DFT results

We ran WC on the tin germanide SnGe in P-3m1 (external pressure of 4 GPa) and found that its density of states within about 0.2 eV of the Fermi level is 0.235 states/eV per atom and its mean Fermi velocity is 5.038 10⁵ m/s.

When the lanthanum nickel carbide LaNiC2 in Amm2 is calculated with HSE06, the density of states within about 0.2 eV of the Fermi level is 0.320 states/eV per atom and the mean Fermi velocity is 4.297 10⁵ m/s.

We ran LDA on the Ta-Au compound TaAu2 in I4/mmm (lattice parameters set to HfAu2 values) and found that its density of states within about 0.2 eV of the Fermi level is 0.821 states/eV per atom and its mean Fermi velocity is 3.613 10⁵ m/s.

When InB3As4 in R3m (external pressure of 10 GPa) is calculated with r²SCAN+SOC, the density of states within about 0.2 eV of the Fermi level is 0.177 states/eV per atom.

We ran vdW-DF-cx on Cu2Tl2STe3 in C2 and found that its density of states within about 0.2 eV of the Fermi level is 0.133 states/eV per atom.

We ran LDA on Cr2Ge2STe3 in R3m and found that its density of states within about 0.2 eV of the Fermi level is 0.311 states/eV per atom, its spin polarisation near the Fermi level is 99.23 % and its largest spin moment on one atom is 4.138 μB.

When the Hf-In-Al compound Hf2InAl in I-4m2 is calculated with HISS+SOC, the density of states within about 0.2 eV of the Fermi level is 0.283 states/eV per atom and the mean Fermi velocity is 4.450 10⁵ m/s.

We ran LDA on the barium palladium zinc silicide BaPdZn2Si in I4mm (strained +1.5% in shear between [110] and [001]) and found that its density of states within about 0.2 eV of the Fermi level is 0.465 states/eV per atom.